DFT results

HSE06+D3(BJ) run on anorpiment (As2S3) (space group P-1), at 2 GPa finished: theoretical minimum vertical band gap = 2.640 eV, directional harmonic mean hole mass ⟨1/m_h*⟩⁻¹ = 1.108 m_0, optical transition energy (median) = 5.846 eV; vs measured: As2S3 (phase not stated) at ambient pressure: smallest direct gap = 2.9 eV (single crystal, optical absorption and reflectivity)
HSE run on tetragonal ordered Ba0.5Ca0.5O (space group P4/nmm) finished: theoretical electronic band gap = 3.59 eV
GGA-PBEsol run on rhombohedral SrSnTi2O6 (space group R3) finished: ε(0) = 23.9
GGA-PBEsol run on Ba2IrCoCd4 (space group Amm2) finished: density of states within about 0.2 eV of the Fermi energy = 0.785 states/eV per atom, spin polarization near E_F = -29.30 %, largest atomic spin magnetic moment = 0.970 μB